Calculated properties

MnCoB2P2 (space group Pm, No. 6) by PBEsol => mean Co-site bond distance (CN = 3) 2.086 Å